WC run on MoAs2 (space group C2/m), (110) surface plane, t_film = 6.1 Å finished: work function φ = 4.84 eV